DFT results

[HSE06 ΔSCF on r2SCAN+rVV10 geometries] bare m-HfO2(-111) surface, surface O atom (bonded to H and 2 Hf; 0.1 Å above the adsorbate-free surface's top heavy atom) beside reacted SiMe3(OH) (split into C3H9OSi (on Hf) and H (on O)), coverage 0.76 per nm² (remark: its lab check passed, but had no case like this; other products may be lower): EB(O 1s) (adsorbate-free surface E_vac = 0, calibrated to one experimental line) = 537.14 eV, O 1s binding energy shift relative to the substrate peak = 1.66 eV
[r2SCAN ΔSCF on r2SCAN+rVV10 geometries] α-cristobalite SiO2(101) with 4.9 single silanols per nm², O atom (in C3H9O5Si; bonded to O and Si) of the adsorbed product of the step O-SiMe(OMe)2* + O3 → O-Si(OMe)2(OOOMe)* (earlier: SiMe(OMe)3 binds at O-H and loses OMe as MeOH), coverage 0.61 per nm² (remark: its lab check passed, but had no case like this; the product may have lower forms; less sure, as electrons probably drifted into a level that the hole pulls down): EB(O 1s) (adsorbate-free surface E_vac = 0, calibrated to one experimental line) = 538.40 eV, O 1s binding energy shift relative to the substrate peak = 0.42 eV, O 1s core-level shift from the substrate line (final-state part only) = -0.72 eV